DFT results

ordered Sn0.5Ge0.5Se (Pmc21, no. 26) / rev-vdW-DF2 / atomic volume 25.3 Å³ per atom
ordered PbHf0.5Ti0.5O3 (Fm-3m, no. 225), +2.25% biaxial strain parallel to (001) / PBE+U / atomic volume 14.0 Å³ per atom
HfS2Se2Sn (P3m1, no. 156), -4.5% biaxial strain parallel to (0001) / PET-MAD-S 1.6+D3(BJ) (machine-learned potential) / atomic volume 22.8 Å³ per atom
CdPbTe2 (P3m1, no. 156) / GGA-PBE / atomic volume 41.6 Å³ per atom